Computed values

The (110) surface of Y5Bi4Se in I4/m (ending in Bi over Y and, on the other side, ending in YBi over YBi) was studied in r²SCAN+rVV10, where its mean surface energy equals 0.94 J/m² and its mean tensile surface stress averaged over directions equals 0.9 N/m. The (100) surface of scandium cobalt silicide (Sc$_{3}$Co$_{2}$Si$_{4}$) in C2/m (Si-terminated, with Sc beneath and, on the other side, Sc-terminated, with Si beneath) was studied in r²SCAN, where its mean surface energy equals 1.63 J/m² and its mean tensile surface stress averaged over directions equals 1.0 N/m. Within r²SCAN, the (001) surface of strontium platinum gold silicide (Sr$_{2}$Pt$_{3}$AuSi$_{4}$) in P-4m2 (Sr-terminated, with Pt beneath and, on the other side, Si-terminated, with PtAu beneath) is found to have a mean surface energy of 1.13 J/m² and a mean tensile surface stress averaged over directions of -0.8 N/m. Within r²SCAN+rVV10, the (110) surface of Hg2CdTe2Se in Cmc21 (ending in HgTeSe over Cd and, on the other side, ending in HgTe over HgTe) is found to have a mean surface energy of 0.26 J/m² and a mean tensile surface stress averaged over directions of 0.3 N/m. Within r²SCAN+rVV10, Sr8AuN4 (0001) in R-3m (top layer 4 Sr, then 4 N and, on the other side, top layer Au, then 4 Sr) is found to have a mean surface energy of 0.57 J/m² and a mean tensile surface stress averaged over directions of -0.2 N/m. The (100) surface of La3Sn in Pm-3m (ending in 2 La over LaSn and, on the other side, ending in LaSn over 2 La) was studied in r²SCAN, where its mean surface energy equals 0.79 J/m² and its mean tensile surface stress averaged over directions equals 1.4 N/m. Within r²SCAN, the (11-1) surface of In3GaN4 in Cm (ending in InGaN2 over In2N2 and, on the other side, ending in In2N2 over InGaN2) is found to have a mean surface energy of 1.42 J/m², a filled surface states above valence top of 0.14 eV and a mean tensile surface stress averaged over directions of -0.9 N/m. The (001) surface of Nb$_{5}$Mn$_{3}$ intermetallic in P4/mmm (Nb-terminated, with Mn, Nb and Mn beneath and, on the other side, Nb-terminated, with Mn, Nb, Nb, Mn, Nb and Mn beneath) was studied in r²SCAN, where its mean surface energy equals 2.77 J/m² and its mean tensile surface stress averaged over directions equals 6.0 N/m. The (100) surface of magnesium boride (Mg$_{2}$B$_{25}$) in P-4n2 (Mg$_{2}$B-terminated, with 2 B beneath and, on the other side, terminated by 2 B, with 2 B and B beneath) was studied in r²SCAN, where its mean surface energy equals 2.70 J/m² and its mean tensile surface stress averaged over directions equals 1.1 N/m. The (131) surface of Ti$_{3}$NiIr$_{2}$GaAl$_{2}$ in Amm2 (NiAl-terminated, with TiGaAl beneath and, on the other side, terminated by 2 Ir, with 2 Ti beneath) was studied in r²SCAN, where its mean surface energy equals 2.10 J/m² and its mean tensile surface stress averaged over directions equals 1.8 N/m. The (101) surface of AgCuHgSnTe$_{4}$ in I-4 (terminated by half a plane of Hg, with Te beneath) was studied in r²SCAN+rVV10, where its mean surface energy equals 0.42 J/m² and its mean tensile surface stress averaged over directions equals 0.0 N/m. The (100) surface of palladium indium phosphide (Pd$_{5}$InP) in P4/mmm (Pd$_{3}$P-terminated, with Pd$_{2}$In beneath and, on the other side, Pd$_{2}$In-terminated, with Pd$_{3}$P beneath) was studied in r²SCAN, where its mean surface energy equals 1.48 J/m² and its mean tensile surface stress averaged over directions equals 1.7 N/m. Within r²SCAN, the (10-10) surface of GdCuGe in P63/mmc (ending in 2 Gd over CuGe and, on the other side, ending in CuGe over CuGe) is found to have a mean surface energy of 1.87 J/m² and a mean tensile surface stress averaged over directions of 0.4 N/m. Within r²SCAN+rVV10, the (20-1) surface of Cu$_{2}$ZnSnTeSe$_{3}$ in Cm (Se-terminated, with 2 Cu beneath and, on the other side, ZnSe$_{2}$-terminated, with Sn beneath) is found to have a mean surface energy of 0.54 J/m² and a mean tensile surface stress averaged over directions of 0.9 N/m. The (10-10) surface of barium zinc oxide (BaZnO$_{2}$) in P3$_{1}$21 (O-terminated, with BaZn beneath and, on the other side, O-terminated, with Ba beneath) was studied in r²SCAN, where its mean surface energy equals 0.99 J/m², its filled surface states above valence top equals 0.43 eV, its empty surface states below conduction bottom equals 0.22 eV and its mean tensile surface stress averaged over directions equals -0.2 N/m. The (001) surface of lanthanum nickel silicide (LaNi$_{4}$Si) in Cmmm (LaNi$_{2}$-terminated, with Ni$_{2}$Si beneath and, on the other side, Ni$_{2}$Si-terminated, with LaNi$_{2}$ beneath) was studied in r²SCAN, where its mean surface energy equals 1.88 J/m² and its mean tensile surface stress averaged over directions equals 2.6 N/m. Within r²SCAN+rVV10, the (110) surface of Cu2ZnSnTe2Se2 in C2 (ending in Te over Cu and, on the other side, ending in Sn over Se) is found to have a mean surface energy of 0.67 J/m² and a mean tensile surface stress averaged over directions of 0.6 N/m. Within r²SCAN, the (001) surface of CuAlGeS$_{4}$ in I-4 (Ge-terminated, with 2 S beneath and, on the other side, terminated by 2 S, with CuAl beneath) is found to have a mean surface energy of 0.73 J/m², a filled surface states above valence top of 0.34 eV, an empty surface states below conduction bottom of 0.58 eV and a mean tensile surface stress averaged over directions of 1.1 N/m. Within r²SCAN+rVV10, the (13-2) surface of Ag2Te3S in Cc (ending in TeS2 over Ag4Te5 and, on the other side, ending in Ag4Te5 over TeS2) is found to have a mean surface energy of 0.44 J/m² and a mean tensile surface stress averaged over directions of 0.4 N/m. The (11-20) surface of Th2Zn17-type Y$_{2}$Co$_{17}$ (terminated by 2 Co, with Co beneath and, on the other side, Y$_{2}$Co$_{5}$-terminated, with 2 Co beneath) was studied in r²SCAN, where its mean surface energy equals 2.17 J/m² and its mean tensile surface stress averaged over directions equals 1.3 N/m. The (0001) surface of ordered WSe$_{0.5}$S$_{1.5}$ in P-6m2 (S-terminated, with W, S, S, W, S and Se beneath and, on the other side, S-terminated, with W, S and Se beneath) was studied in r²SCAN+rVV10, where its mean surface energy equals 0.19 J/m², its cleavage energy equals 24.3 meV/Å² and its mean tensile surface stress averaged over directions equals 0.0 N/m. Within r²SCAN, the (11-20) surface of zirconium molybdenum oxide (Zr$_{9}$Mo$_{4}$O$_{3}$) in P6$_{3}$/mmc (terminated by half a plane of Zr, with 2 Zr beneath and, on the other side, terminated by half a plane of Zr, with Mo beneath) is found to have a mean surface energy of 2.08 J/m² and a mean tensile surface stress averaged over directions of 1.9 N/m. Within r²SCAN+rVV10, the (110) surface of lead selenide (PbSe$_{2}$) in Pa-3 (terminated by PbSe$_{2}$ (out of Pb$_{2}$Se$_{2}$), with Se beneath and, on the other side, Se-terminated, with Pb (out of Pb$_{2}$Se$_{2}$) and Se beneath) is found to have a mean surface energy of 0.38 J/m² and a mean tensile surface stress averaged over directions of 0.4 N/m. The (110) surface of stannite-type Cu$_{2}$FeSnSe$_{4}$ (Se-terminated, with 2 Cu beneath and, on the other side, FeSnSe$_{2}$-terminated, with Se beneath) was studied in r²SCAN, where its mean surface energy equals 0.43 J/m² and its mean tensile surface stress averaged over directions equals 0.5 N/m.